| compound | space group | method | result |
|---|---|---|---|
| niobium diselenide (NbSe₂) | P6₃/mmc, no. 194 | r²SCAN+rVV10 | d(log moment)/d(log volume) 2.17; bulk modulus −V(∂P/∂V) 36.3 GPa |
| LiMoS₂ | P1̄, no. 2 | HSE06 hybrid DFT | calculated E_gap 1.6 eV |
| Cs2PdNp3O12 | R-3m | r2SCAN meta-GGA | shortest Np–O bond length 1.98 Å; shortest Pd–O bond length 1.98 Å; shortest Cs–O bond length 3.31 Å |
| Y₃InO | I4/mmm, no. 139 | r2SCAN meta-GGA | O 2p orbital occupancy per atom 4.9; centroid of the occupied O 2p PDOS (EF = 0) -6.24 eV |
| Sc5Co2Al4 | Pbam | r2SCAN meta-GGA | elastic stiffness C44 69.5 GPa; elastic stiffness C55 78.1 GPa; elastic stiffness C66 61.8 GPa |
| Fe₃Pt₆Cu | P2₁/m, no. 11 | r2SCAN meta-GGA | total spin magnetization with SOC 11.64 μB per formula unit |
| Na2YPaTe4 | P2/m | r²SCAN+rVV10 | Bader volume averaged over Na sites 10.0 Å³; Bader volume averaged over Y sites 16.7 Å³; Bader volume averaged over Pa sites 24.4 Å³; Bader volume averaged over Te sites 47.4 Å³ |
| Hf5MnRh4 | P4/mmm | r2SCAN meta-GGA | Vzz at the Mn nucleus 1.30 ×10²¹ V/m²; EFG asymmetry parameter η at the Mn site 0.00; Mn quadrupolar coupling constant CQ (absolute value) 10.4 MHz; highest-frequency Mn NQR line 3.11 MHz |